Computed values

PET-MAD-S 1.6 (machine-learned potential) gives InB4N5 (space group Imm2) a modulus of rigidity (Hill average) of 217.3 GPa, an isotropic Young's modulus in the Voigt–Reuss–Hill (VRH) scheme of 527.4 GPa, a ν_VRH of 0.213, a polycrystalline P-wave velocity of 10.74 km s⁻¹, a S-wave velocity of the polycrystalline material of 6.484 km s⁻¹ and an elastic-constant Debye temperature TD of 1099 K. PBEsol gives CdInBiTe (space group #160) a modulus of rigidity (Hill average) of 14.64 GPa, an isotropic Young's modulus in the Voigt–Reuss–Hill (VRH) scheme of 38.88 GPa, an elastic tensor component C11 of 60.60 GPa, an elastic tensor component C12 of 28.25 GPa, an elastic tensor component C13 of 23.86 GPa and an elastic tensor component C33 of 65.74 GPa. PBEsol predicts that TaSiC2 (space group #25) has an electronic DOS in a window of about ±0.2 eV centered on the Fermi energy of 0.334 states/eV per atom and a Fermi velocity averaged over the Fermi surface of 4.392 10⁵ m/s. PBEsol predicts that V4Co4Zn3Cu (space group I4mm) has a formation energy per atom of -0.17 eV per atom. HSE06 gives RbLiHfF6 (space group #149) (cell parameters taken from RbLiTiF6) a theoretical bandgap of 9.70 eV. MACE-MPA-0 (machine-learned potential) gives Mg3IrO6 (space group #148) a B0 of 114 GPa. r2SCAN gives Rb3K2HgSb2 (space group #166) a formation energy per atom of -0.46 eV per atom. r2SCAN predicts that GaAl4As4Sb (space group #119) has a formation energy per atom of -0.50 eV per atom. WC predicts that AuSb3O6 (space group #10) (at 15 GPa) has a directional harmonic mean hole mass ⟨1/mh*⟩⁻¹ of 1.899 m0. r2SCAN predicts that Ge3Si3N8 (space group #146) (+3% [0001] uniaxial strain, lateral dimensions fixed) (remark: doubtful) has a directional harmonic mean hole mass ⟨1/mh*⟩⁻¹ of 1.350 m0. r²SCAN+SOC predicts that Pd2CuSn (space group #123) (at 4 GPa) has a V/N of 15.0 Å³/atom. r2SCAN predicts that InGa4P5 (space group Cm) has a theoretical bandgap of 1.77 eV. HSE06 predicts that FeB (space group P-6m2) (+1.5% uniaxial strain along [1-100]) has an electronic DOS in a window of about ±0.2 eV centered on the Fermi energy of 0.277 states/eV per atom, a Fermi velocity averaged over the Fermi surface of 5.638 10⁵ m/s, a strain energy of 2.489 meV/atom and a σ (uniaxial, tension positive) of 6.747 GPa. r2SCAN predicts that PbZn4S3Se2 (space group #107) has a calculated density of 5.804 g/cm^3, a mean nearest-neighbour distance of 2.462 Å, a unit-cell parameter a of 3.548 Å, a lattice constant c of 32.87 Å and an average Zn-site bond length (6 nearest neighbors) of 2.679 Å. PBEsol predicts that Ni2Co3Pd2 (space group #12) has a V/N of 11.7 Å³/atom. HSE06 gives Ba3RhC3N3 (space group #176) (at 2 GPa) a theoretical direct band gap of 1.661 eV.